Computed values

Task: estimate the r2SCAN+rVV10 result for the reaction O-[C6H11]* + Ru(EtCp)2 → O-Ru(EtCp)* + [C6H11]EtCp (Ru(EtCp)2 = bis(ethylcyclopentadienyl)ruthenium) at a full inhibitor layer of 3-hexyne (bound by hexyne + H* → C6H11*; 3.1 per nm²), less one molecule per cell, on TiN(111) capped by 1 ML O in the next-layer N positions, with one in three O bearing H (supercell area of 1.62 nm²) (remark: not checked against measurements; a surface atom is drawn up, over an unknown barrier; from a constrained structure, not a true saddle; other bonds change too).
Answer: ΔE$_{TS}$ (vs. separated reactants) 4.88 eV and activation barrier from the adsorbed state 5.49 eV

Task: estimate the rev-vdW-DF2//r2SCAN+rVV10 result for the reaction Ru(EtCp)2 → C14H17Ru* + H* (by C-H scission; Ru(EtCp)2 = bis(ethylcyclopentadienyl)ruthenium) at a full inhibitor layer of benzenethiol (bound by PhSH → C6H5S* + ½ H2; 1.9 per nm²) on bare ruthenium(0001) (supercell area of 1.57 nm²) (remark: not checked against measurements; the inhibitors move aside, over an unknown barrier).
Answer: ΔE$_{TS}$ (vs. separated reactants) 0.56 eV, activation barrier from the adsorbed state 1.25 eV, shift of the transition-state energy by the inhibitor, inhibited less uninhibited surface, each at its best site 2.40 eV and ΔE, separated reactants → adsorbed products 0.34 eV

Q: What does rev-vdW-DF2//r2SCAN+rVV10 give for the reaction [C5H8N]* + Hf(NMe2)4 → NMe2* + [C5H8N]Hf(NMe2)3* (Hf(NMe2)4 = tetrakis(dimethylamido)hafnium) at a full inhibitor layer of pentanenitrile (bound by BuCN → C5H8N* + ½ H2; 2.7 per nm²) on bare tungsten(110) (supercell area of 1.48 nm²) (remark: not checked against measurements; the top may be a constrained point on the way into the layer)?
A: The ΔE$_{TS}$ (vs. separated reactants) is 0.87 eV and the activation barrier from the adsorbed state is 1.64 eV.

Q: What does r2SCAN+rVV10 give for the reaction Ru(EtCp)2 → Ru(EtCp)* + EtCp* (Ru(EtCp)2 = bis(ethylcyclopentadienyl)ruthenium) on bare a-HfO$_2$ (supercell area of 1.19 nm²) (remark: this method missed its lab check on barriers; a lower path may exist; one patch of a glass that a learned potential made)?
A: The ΔE$_{TS}$ (vs. separated reactants) is 0.92 eV.

Q: What does r2SCAN+rVV10 give for the reaction [C4H11O3Si]H* + Ru(EtCp)2 → [C4H11O3Si]Ru(EtCp)* + EtCpH (Ru(EtCp)2 = bis(ethylcyclopentadienyl)ruthenium) at a full inhibitor layer of butyltrihydroxysilane (bound by Si(nBu)(OH)3 → SiC4H11O3* + ½ H2; 5.4 per nm²) on bare copper(111) (supercell area of 1.48 nm²) (remark: not checked against measurements; from a constrained structure, not a true saddle; the reference layer relaxed to a lower form)?
A: The ΔE$_{TS}$ (vs. separated reactants) is 6.60 eV and the activation barrier from the adsorbed state is 7.14 eV.

Task: estimate the r2SCAN+rVV10 result for the reaction Ru(PhEt)(Et-chd) → Ru(PhEt)* + Et-chd (Ru(PhEt)(Et-chd) = (1-ethyl-1,4-cyclohexadiene)(ethylbenzene)ruthenium) on amorphous SiO2 with 4.1 F per nm² (1.45 nm² cell) (remark: this method missed its lab check on barriers; a higher saddle may lie on the way; a lower path may exist; a structure isn't fully relaxed; an unconfirmed saddle; one patch of a glass that a learned potential made; the slab has a lower form).
Answer: ΔE$_{TS}$ (vs. separated reactants) 1.19 eV